{"compound": "amorphous InGaZnO4 with a surface OH density of 6.9 nm⁻²", "system": "N atom (in C6H16HfN2; bonded to 2 C and Hf) of the adsorbed product of the step O-H* + O-Hf(NEtMe)3* → (O)2Hf(NEtMe)2* + HNEtMe (earlier: Hf(NEtMe)4 binds at O-H and loses NEtMe as HNEtMe), 0.86 nm⁻² coverage", "method": "r²SCAN ΔSCF on r²SCAN+rVV10 geometries", "remark": "its lab check passed, but had no case like this; one small patch, and a learned potential made the glass; the surface is metastable, as it has a lower form; the product may have lower forms", "N 1s BE (vs. E_vac of the adsorbate-free surface, one-point calibration to experiment) [eV]": 402.87}
{"compound": "amorphous SiO2 with 4.1 F per nm²", "system": "N atom (bonded to 3 C, and to Si of the surface) of intact adsorbed NMe3, coverage 0.69 per nm²", "method": "HSE06 ΔSCF on r²SCAN+rVV10 geometries", "remark": "its lab check passed, but had no case like this; one small patch, and a learned potential made the glass; the surface is metastable, as it has a lower form", "N 1s BE (vs. E_vac of the adsorbate-free surface, one-point calibration to experiment) [eV]": 406.82}
{"compound": "clean (0001) face of Al2O3 in the alpha phase", "system": "N atom (in NH2; bonded to 2 H, and to Al of the surface) of the adsorbed product of the step NH3 → NH2* + H* (NH3 dissociates at a bond to H), 0.73 nm⁻² coverage", "method": "r²SCAN ΔSCF on r²SCAN+rVV10 geometries", "remark": "the product may have lower forms", "N 1s BE (vs. E_vac of the adsorbate-free surface, one-point calibration to experiment) [eV]": 402.35}
{"compound": "unpassivated germanium (100) in the p(2×2) tilted-dimer structure", "system": "N atom (bonded to 2 C and Zr; one of 2 alike) of intact adsorbed Zr(NMe2)4, 0.78 nm⁻² coverage", "method": "PBEsol ΔSCF on r²SCAN+rVV10 geometries", "remark": "its lab check passed, but had no case like this", "N 1s BE (vs. E_vac of the adsorbate-free surface, one-point calibration to experiment) [eV]": 403.10}
{"compound": "(10-10)-oriented AlN whose outermost Al atoms each carry one NH2 and whose outermost N atoms each carry one H", "system": "N atom (in H7N3Ta; bonded to 3 H and Ta) of the adsorbed product of the step N-H* + N-Ta(NH2)4* → (N)2Ta(NH2)3* + NH3 (earlier: TaCl5 binds at N-H and loses Cl as HCl, then NH3 replaces the grafted group's Cl with NH2, releasing HCl (four times)), 1.08 nm⁻² coverage", "method": "PBEsol ΔSCF on r²SCAN+rVV10 geometries", "remark": "its lab check passed, but had no case like this; one NH2 had gained or lost an atom beforehand, which the equation doesn't show; the product may have lower forms", "N 1s BE (vs. E_vac of the adsorbate-free surface, one-point calibration to experiment) [eV]": 405.29, "N 1s core-level shift with respect to the substrate line [eV]": 4.35}
{"compound": "clean β-Si3N4(0001) slab", "system": "surface N atom (bonded to 2 Si, and to W of the adsorbate; 0.3 Å below the adsorbate-free surface's top heavy atom; one of 2 alike) beside the adsorbed product of the step WF5* → WF4* + F* (earlier: WF6 dissociates at its bond to F), 0.67 nm⁻² coverage", "method": "r²SCAN ΔSCF on r²SCAN+rVV10 geometries", "remark": "its lab check passed, but had no case like this; the surface is metastable, as it has a lower form; the product may have lower forms; less sure, as electrons probably drifted into a level that the hole pulls down", "N 1s BE (vs. E_vac of the adsorbate-free surface, one-point calibration to experiment) [eV]": 403.24, "N 1s core-level shift with respect to the substrate line [eV]": 0.60, "N 1s XPS shift due to final-state effects, measured from the substrate's own peak [eV]": -0.47}
{"compound": "bare Mo(110)", "system": "N atom (bonded to 2 C and Si, and to Mo of the surface) of intact adsorbed SiH2(NMe2)2, coverage 0.89 per nm²", "method": "RPBE ΔSCF on r²SCAN+rVV10 geometries", "remark": "its lab check passed, but had no case like this", "N 1s core-level binding energy relative to EF (calibrated against one experimental peak) [eV]": 398.91}
{"compound": "hydroxylated anatase TiO2(001), with 4.7 terminal OH per nm²", "system": "N atom (in C7H11NTi; bonded to 2 C and Ti) of the adsorbed product of the step O-H* + O-Ti(C5H5)(NMe2)2* → (O)2Ti(C5H5)(NMe2)* + HNMe2 (earlier: TiCp(NMe2)3 binds at O-H and loses NMe2 as HNMe2), coverage 0.78 per nm²", "method": "r²SCAN ΔSCF on r²SCAN+rVV10 geometries", "remark": "its lab check passed, but had no case like this; the real surface's full reconstruction is left out; the product may have lower forms", "N 1s BE (vs. E_vac of the adsorbate-free surface, one-point calibration to experiment) [eV]": 402.91}
{"compound": "OH/H-terminated Si(100)-(2×1) (one of each per dimer, all OH on the same side of the dimer row)", "system": "N atom (in C6H19AlN3; bonded to 2 C and Al) of reacted Al(NMe2)3 (turned into C6H19AlN3 (with H from the slab, on O)), 0.85 nm⁻² coverage", "method": "PBEsol ΔSCF on r²SCAN+rVV10 geometries", "remark": "its lab check passed, but had no case like this; the surface is metastable, as it has a lower form; other products may be lower", "N 1s BE (vs. E_vac of the adsorbate-free surface, one-point calibration to experiment) [eV]": 402.66}
{"compound": "TiN(001)/m-HfO2(010)/TiN(001) stack", "system": "N atom (bonded to 6 Ti at 2.02 to 2.15 Å; 3.0 Å from the defect's centre; 2.1 Å into the electrode from the electrode's outer plane) at C on N's site (in the electrode's outer plane) in a stack", "method": "PBEsol ΔSCF on r²SCAN geometries", "remark": "atoms' shifts narrowly missed their lab check; one small model of the interface; the stack has a lower, rebuilt form", "N 1s BE (vs. EF, calibrated to one measured line) [eV]": 397.42, "N 1s core-level shift relative to the mean binding energy inside the defect-free electrode [eV]": 0.16, "N 1s initial-state shift with respect to the average binding energy in the electrode interior of the defect-free stack [eV]": 0.10, "screening contribution to the N 1s binding-energy shift, referenced to the average inside the electrode of the defect-free stack [eV]": 0.06}
{"compound": "H-covered Ru(0001) (θ = 1 ML, fcc sites)", "system": "N atom (in a molecule with no bond to the surface; bonded to 2 C and Si) of intact adsorbed SiMe3(NEt2), 0.99 nm⁻² coverage", "method": "r²SCAN ΔSCF on r²SCAN+rVV10 geometries", "remark": "its lab check passed, but had no case like this; at best metastable, as a reacted form is lower; the hole is probably overscreened in this small cell", "N 1s core-level binding energy relative to EF (calibrated against one experimental peak) [eV]": 397.60}
{"compound": "hydroxylated monoclinic HfO2(-111) surface (2.3 terminal OH/nm², 2.3 bridging OH/nm²)", "system": "N atom (in C9H16HfN2; bonded to 2 C and Hf, and to Hf of the surface; N-C 1.48 Å, N-Hf 2.23 Å, N-surface Hf 2.44 Å) of the adsorbed product of the step O-Hf(C5H5)(NMe2)2* + O → O-Hf(C5H5)(NMe2)(NMeCH2)* + OH (earlier: HfCp(NMe2)3 binds at O-H and loses NMe2 as HNMe2), 0.76 nm⁻² coverage", "method": "HSE06 ΔSCF on r²SCAN+rVV10 geometries", "remark": "its lab check passed, but had no case like this; the product may have lower forms", "N 1s BE (vs. E_vac of the adsorbate-free surface, one-point calibration to experiment) [eV]": 403.22}
{"compound": "pristine (010) facet of Pnma NiSi (smallest lattice constant b)", "system": "N atom (bonded to 2 C and Hf) of intact adsorbed HfCp(NMe2)3, 0.44 nm⁻² coverage", "method": "r²SCAN ΔSCF on r²SCAN+rVV10 geometries", "remark": "its lab check passed, but had no case like this; the thin slab distorts; the surface is metastable, as it has a lower form", "N 1s core-level binding energy relative to EF (calibrated against one experimental peak) [eV]": 398.13}
{"compound": "orthorhombic Hf0.5Zr0.5O2 between TiN(111) electrodes with 5.6 more O per nm²", "system": "N atom (bonded to 3 Ti at 2.07 to 2.24 Å and 2 Hf at 2.09 to 2.23 Å; 0.0 Å from the defect's centre; 1.5 Å outside the electrode's outer plane that the polarization points towards) at an O vacancy (1.5 Å outside the electrode's outer plane that the polarization points towards) in a stack", "method": "PBEsol ΔSCF on r²SCAN geometries", "remark": "atoms' shifts narrowly missed their lab check; one small model of the interface; the oxide has a head-to-head domain wall; includes a wider rearrangement of the stack; atoms move off their sites", "N 1s BE (vs. EF, calibrated to one measured line) [eV]": 397.39, "N 1s core-level shift relative to the mean binding energy inside the defect-free electrode [eV]": 0.15, "N 1s initial-state shift with respect to the average binding energy in the electrode interior of the defect-free stack [eV]": -0.09, "screening contribution to the N 1s binding-energy shift, referenced to the average inside the electrode of the defect-free stack [eV]": 0.24}
{"compound": "(111) face of TiN with a full O adlayer, one-third H-capped, occupying the positions of the missing next N layer", "system": "N atom (in C11H24HfN3, which has no bond to the surface; bonded to H, 2 C and Hf; donating 2 H bonds to O) of reacted HfCp(NMe2)3 (turned into C11H24HfN3 (with H from the slab, with no bond to the surface)), 0.62 nm⁻² coverage", "method": "RPBE ΔSCF on r²SCAN+rVV10 geometries", "remark": "its lab check passed, but had no case like this; an idealized termination; other products may be lower; the hole is probably overscreened in this small cell; a charge-transfer final state, so the main line may lie higher", "N 1s core-level binding energy relative to EF (calibrated against one experimental peak) [eV]": 401.49, "N 1s core-level shift with respect to the substrate line [eV]": 4.28}
{"compound": "bare (111)-oriented copper surface", "system": "N atom (bonded to 2 H and N, and to Cu of the surface) of intact adsorbed tBuNHNH2, 1.14 nm⁻² coverage", "method": "RPBE ΔSCF on r²SCAN+rVV10 geometries", "remark": "its lab check passed, but had no case like this", "N 1s core-level binding energy relative to EF (calibrated against one experimental peak) [eV]": 400.80}
{"compound": "H-terminated Si0.5Ge0.5(100)-(2×1) (one H per dimer atom)", "system": "N atom (in C4H12NSi; bonded to 2 C and Si) of the adsorbed product of the step Si-H* + SiH2(NEt2)2 → Si-SiH2(NEt2)* + HNEt2, 0.82 nm⁻² coverage", "method": "r²SCAN ΔSCF on r²SCAN+rVV10 geometries", "remark": "its lab check passed, but had no case like this; one random arrangement of the alloy; the product may have lower forms", "N 1s BE (vs. E_vac of the adsorbate-free surface, one-point calibration to experiment) [eV]": 402.76}
{"compound": "amorphous SiO2 on amorphous InGaZnO4 (model 2)", "system": "added N atom (bonded to 1 O at 1.45 Å, 1 Ga at 1.91 Å, 1 Zn at 1.96 Å and 1 In at 2.17 Å; 2.2 Å into the amorphous InGaZnO4 from the interface) at an O vacancy with added N (charge +1; 2.2 Å into the amorphous InGaZnO4 from the interface) in a stack", "method": "PBEsol ΔSCF on HSE06 geometries", "remark": "atoms' shifts narrowly missed their lab check; one small model of the interface; includes a wider rearrangement of the stack; atoms move off their sites", "N 1s peak position (binding energy, amorphous InGaZnO4 VBM at zero, calibrated to one experimental peak) [eV]": 397.34}
{"compound": "Si(001) with an overlayer of HfO2", "system": "added N atom (bonded to 3 Si at 1.83 to 1.86 Å; 1.0 Å into the Si from the interface) at a Si dangling bond (backed by three Si) with N in place of the Si (charge 0; 1.0 Å into the Si from the interface) in a stack", "method": "PBEsol ΔSCF on HSE06 geometries", "remark": "atoms' shifts narrowly missed their lab check; one small model of the interface", "Si-VBM-referenced N 1s binding energy Eb with single-line calibration to experiment [eV]": 397.56}
{"compound": "clean, distorted cubic TaN(100) surface", "system": "surface N atom (bonded to 4 Ta, and to Sn of the adsorbate; 0.3 Å above the adsorbate-free surface's top heavy atom) beside intact adsorbed Sn(NMe2)4, 0.65 nm⁻² coverage", "method": "PBEsol ΔSCF on r²SCAN+rVV10 geometries", "remark": "its lab check passed, but had no case like this; the thin slab distorts; the surface is metastable, as it has a lower form; the slab is probably too thin, so it may be 0.4 eV off; at best metastable, as a reacted form is lower", "N 1s core-level binding energy relative to EF (calibrated against one experimental peak) [eV]": 398.12, "N 1s core-level shift with respect to the substrate line [eV]": -0.52}
{"compound": "all-amorphous Al2O3-on-InGa3Zn2O8 stack", "system": "added N atom (bonded to 5 Al at 1.84 to 2.23 Å; 5.4 Å into the amorphous Al2O3 from the interface) at an O vacancy with added N (charge -1; 5.4 Å into the amorphous Al2O3 from the interface) in a stack", "method": "PBEsol ΔSCF on HSE06 geometries", "remark": "atoms' shifts narrowly missed their lab check; one small model of the interface; includes a wider rearrangement of the stack", "core-level N 1s binding energy (on a scale that puts the mean O 1s line of the amorphous Al2O3 at 531 eV, calibrated to one measured line of each element) [eV]": 396.36}
{"compound": "bare GaN(10-10)", "system": "surface N atom (bonded to 3 Ga, and to Ge of the adsorbate; level with the adsorbate-free surface's top heavy atom) beside reacted GeH4 (split into GeH3 (on N) and H (on Ga)), coverage 1.01 per nm²", "method": "HSE06 ΔSCF on r²SCAN+rVV10 geometries", "remark": "its lab check passed, but had no case like this; other products may be lower", "N 1s BE (vs. E_vac of the adsorbate-free surface, one-point calibration to experiment) [eV]": 402.38, "N 1s core-level shift with respect to the substrate line [eV]": 0.59}